Calculated properties

Crystal	Symmetry	Case	Theory	Remark	Net p spin on the atom (in its PAW sphere) [electrons]
quartz (silica)	P3221	As_Si center, charge 0, spin 1/2, about C2 symmetry, nucleus: O with 1 Si at 1.63 Å and 1 As at 1.74 Å, 1.74 Å from the atom with the most spin, mean of 2 alike	HSE	this charge is never the stable one	0.032
monoclinic hafnium oxide	P21/c	Ni_Hf center, charge +1, spin 1/2, about C1 symmetry, nucleus: O with 1 Ni at 1.95 Å and 2 Hf at 2.37 to 2.40 Å, with the most spin	HSE	a lower, rearranged state exists; the ground state is unsure	0.734